Simulation summary

* monoclinic InBAl2Sb4 (space group Pm): PET-OMat-S+D3(BJ) (machine-learned potential) volume 27.3 Å³/atom